DFT results

Formula & System & Functional & Remark & Li 1s core-level binding energy shift relative to substitutional Li on the Ga site in charge state -2 [eV] \\
\hline
gallium(III) nitride & $\mathrm{Ge_{Ga}}$–$\mathrm{Li_{Ga}}$, charge -1, atom: Li with 4 N at 2.01 to 2.09 Å, part of the defect & HSE06 ΔSCF on r²SCAN geometries & such values missed their lab check, which had only other elements & 0.53 \\